DFT results

wurtzite gallium nitride, nearest-neighbor P_N–Be_i pair, charge +2, atom: Be with 3 N at 1.70 Å and 6 Ga at 2.27 to 2.59 Å, part of the defect; PBEsol ΔSCF on r2SCAN geometries (remark: such values missed their lab check, which had only other elements); Be 1s XPS chemical shift vs. Be on the Ga site (q = -1): 2.85 eV
cubic diamond (carbon), nearest-neighbor As_C–Be_C pair, charge -1, atom: Be with 3 C at 1.61 Å and 1 As at 1.81 Å, part of the defect; r2SCAN ΔSCF (remark: such values missed their lab check, which had only other elements; one k-point can split like atoms by about 0.3 eV); Be 1s XPS chemical shift vs. Be on the C site (q = -2): 1.62 eV